Calculated properties

According to ωB97M-V//r2SCAN+rVV10, the reaction [C8H17O3P]H* + HfCp(NMe2)3 → [C8H17O3P]Hf(C5H5)(NMe2)2* + HNMe2 (HfCp(NMe2)3 = (cyclopentadienyl)tris(dimethylamido)hafnium) at a full inhibitor layer of octylphosphonic acid (bound by OctPO3H2 + OH* → PC8H18O3* + H2O; 4.1 per nm²), less one molecule per cell, on OH-terminated amorphous SiO2 (4.1 OH nm⁻²) (in-plane cell area 1.45 nm²) (remark: not checked against measurements; one patch of a glass that a learned potential made; the reference layer relaxed to a lower form; the slab has a lower form) has a reaction energy (from the separated reactants to the separated products) of -0.97 eV.
At the transition-state theory on rev-vdW-DF2//r2SCAN+rVV10 level, Hf(NO3)4 adsorbed on a full inhibitor layer of (dimethylamino)trimethylsilane (bound by SiMe3(NMe2) + H* → SiC3H9* + C2H7N; 2.5 per nm²) on OH-terminated amorphous HfO2 (6.7 OH nm⁻²) (at a gas pressure of 10 Pa, in a 1.19 nm² simulation cell) (remark: not checked against measurements; it binds more strongly between the inhibitors; one patch of a glass that a learned potential made; rates may be too high at low temperature; with estimated vibrations) shows a log10 of the equilibrium fractional coverage by the intact molecule, ignoring reactions (250 °C) of -9.3.
According to r2SCAN+rVV10, the reaction [C6H5N]H* + Y(MeCp)3 → [C6H5N]Y(MeCp)2* + MeCpH (Y(MeCp)3 = tris(methylcyclopentadienyl)yttrium) at a full inhibitor layer of aniline (bound by aniline → C6H6N* + ½ H2; 4.5 per nm²), less one molecule per cell, on TiN(100) (clean surface) (in-plane cell area 1.78 nm²) (remark: not checked against measurements; from a constrained structure, not a true saddle) has a transition-state energy (relative to the separated reactants) of 2.93 eV and an activation barrier (from the adsorbed state) of 3.74 eV.
At the rev-vdW-DF2//r2SCAN+rVV10 level, (1-ethyl-1,4-cyclohexadiene)(ethylbenzene)ruthenium adsorbed on a full inhibitor layer of butanethiol (bound by BuSH → C4H9S* + ½ H2; 6.1 per nm²), less one molecule per cell, on clean Cu(111) surface (in-plane cell area 1.48 nm²) (remark: not checked against measurements) shows a molecular adsorption energy (negative if bound) of -0.60 eV.
According to transition-state theory on optB88-vdW//r2SCAN+rVV10, the reaction [C2H5S2]* + Ru(tmm)(CO)3 → [C2H5S2]Ru(tmm)(CO)2* + CO (Ru(tmm)(CO)3 = tricarbonyl(trimethylenemethane)ruthenium) at a full inhibitor layer of 1,2-ethanedithiol (bound by ethanedithiol → C2H5S2* + ½ H2; 3.2 per nm²) on clean Ru(0001) surface (at a gas pressure of 10 Pa, in a 1.57 nm² simulation cell) (remark: not checked against measurements; from a constrained structure, not a true saddle; the top may be a constrained point on the way into the layer; with estimated vibrations) has a log10 of the rate constant of the reaction from the adsorbed state in s⁻¹ (250 °C) of 1.8.
At the transition-state theory on optB88-vdW//r2SCAN+rVV10 level, the reaction C4H7O* + H2O → C4H8O + OH* at a full inhibitor layer of butanoic acid (bound by nPrCOOH → C4H7O* + O* + ½ H2; 4.0 per nm²) on clean W(110) surface (at a gas pressure of 10 Pa, in a 1.48 nm² simulation cell) (remark: r2SCAN+rVV10 missed its lab check on layers' densities and losses) shows a Arrhenius activation energy of the reaction from the adsorbed state (250 °C) of 0.38 eV, a log10 of the rate constant of the reaction from the adsorbed state in s⁻¹ (250 °C) of 8.2, a log10 of the reverse rate constant in s⁻¹ (250 °C) of 3.1, a Arrhenius activation energy of desorption of the gaseous product (250 °C) of 1.81 eV, a log10 of the rate constant of desorption of the gaseous product in s⁻¹ (250 °C) of 1.4 and a log10 of the reaction probability per collision (250 °C) of -6.5.